formula; symmetry; theory; result
TiW3Fe8; P3m1; r2SCAN; electronic density of states at the Fermi level N(EF) 0.87 per eV per atom
Cd3NpO6; R-3, No. 148; r2SCAN; average volume per atom 14.4 Å3/atom